Calculated properties

compound  symmetry  method  ρ [g cm⁻³]  formation energy with respect to competing phases [meV per atom]  cohesive energy E_c [eV/atom]  total DOS at the Fermi energy [per eV per atom]
NbNi5Cu2  I4/mmm, #139  r²SCAN  9.28  28  4.80  0.43